Compound & Case & Theory & Remark & Result \\
\hline
pair of neutral B and O atoms in vacuum & lowest electronic state found, spin-unrestricted & scalar-relativistic r2SCAN & - & net number of unpaired spins (0.6 Å apart) 1; net number of unpaired spins (0.7 Å apart) 1; net number of unpaired spins (0.8 Å apart) 1; net number of unpaired spins (0.9 Å apart) 1; net number of unpaired spins (1 Å apart) 1 \\
pair of neutral Ge and Y atoms in vacuum & lowest electronic state found, spin-unrestricted & scalar-relativistic r2SCAN & - & net number of unpaired spins (0.3 Å apart) 1; net number of unpaired spins (0.35 Å apart) 1; net number of unpaired spins (0.45 Å apart) 1; net number of unpaired spins (0.5 Å apart) 1; net number of unpaired spins (0.6 Å apart) 3; net number of unpaired spins (0.7 Å apart) 3 \\
an isolated pair of neutral Ca and Pb atoms & lowest electronic state found, spin-unrestricted & scalar-relativistic CCSD(T) & unlike r2SCAN's & net number of unpaired spins (1 Å apart) 0.00 \\
pair of neutral Si and Nb atoms in vacuum & lowest electronic state found, spin-unrestricted & scalar-relativistic r2SCAN & - & net number of unpaired spins (0.2 Å apart) 1; net number of unpaired spins (0.25 Å apart) 1; net number of unpaired spins (0.3 Å apart) 1; net number of unpaired spins (0.35 Å apart) 1; net number of unpaired spins (0.4 Å apart) 1; net number of unpaired spins (0.45 Å apart) 1 \\
pair of neutral Cr and As atoms in vacuum & lowest electronic state found, spin-unrestricted & scalar-relativistic r2SCAN & - & net number of unpaired spins (0.6 Å apart) 1; net number of unpaired spins (0.7 Å apart) 1; net number of unpaired spins (0.8 Å apart) 1; net number of unpaired spins (0.9 Å apart) 1; net number of unpaired spins (1 Å apart) 1; net number of unpaired spins (1.2 Å apart) 5 \\
pair of neutral Be and Hf atoms in vacuum & lowest electronic state found, spin-unrestricted & scalar-relativistic MP2 & unlike r2SCAN's & net number of unpaired spins (0.25 Å apart) 2; net number of unpaired spins (0.3 Å apart) 0.00; net number of unpaired spins (2 Å apart) 4; net number of unpaired spins (2.2 Å apart) 4 \\
pair of neutral Na and Rb atoms in vacuum & lowest electronic state found, spin-unrestricted & scalar-relativistic LDA & unlike r2SCAN's & net number of unpaired spins (0.8 Å apart) 0.00 \\
pair of neutral Ne and Ge atoms in vacuum & lowest electronic state found, spin-unrestricted & scalar-relativistic Hartree-Fock & unlike r2SCAN's & net number of unpaired spins (0.15 Å apart) 2; net number of unpaired spins (0.7 Å apart) 4 \\
pair of neutral Nb and I atoms in vacuum & lowest electronic state found, spin-unrestricted & scalar-relativistic r2SCAN & - & net number of unpaired spins (1.8 Å apart) 4; net number of unpaired spins (2 Å apart) 4; net number of unpaired spins (2.2 Å apart) 4; net number of unpaired spins (2.4 Å apart) 4 \\
pair of neutral Rh and W atoms in vacuum & lowest electronic state found, spin-unrestricted & scalar-relativistic r2SCAN & - & net number of unpaired spins (0.4 Å apart) 3; net number of unpaired spins (0.45 Å apart) 5; net number of unpaired spins (0.5 Å apart) 5; net number of unpaired spins (0.6 Å apart) 5; net number of unpaired spins (0.7 Å apart) 5; net number of unpaired spins (0.9 Å apart) 3 \\
pair of neutral Ba and Hf atoms in vacuum & lowest electronic state found, spin-unrestricted & scalar-relativistic r2SCAN & spin-contaminated, so the true ground state's may differ & net number of unpaired spins (0.6 Å apart) 0.00; net number of unpaired spins (0.7 Å apart) 0.00 \\
an isolated pair of neutral Na and K atoms & lowest electronic state found, spin-unrestricted & scalar-relativistic LDA & unlike r2SCAN's & net number of unpaired spins (0.35 Å apart) 0.00; net number of unpaired spins (0.7 Å apart) 0.00 \\